Computed values

Crystal & Symmetry & Case & Theory & Nearest-neighbor B–N distance [angstrom] & B–N stretching force constant for the nearest N atom [eV/Å²] & Distance between B and its 2nd closest neighboring N atom [angstrom] & B–N stretching force constant for the 2nd nearest N atom [eV/Å²] & 3rd to 4th shortest B–N interatomic distance [angstrom] & B–N bond-stretching force constant k (3rd–4th closest N atoms) [eV/Å²] \\
\hline
β-Si3N4 & P63/m & B on Si's site, charge -1 & HSE06 & 1.60 & 4.9 & 1.62 & 4.4 & 1.62 & 3.8 \\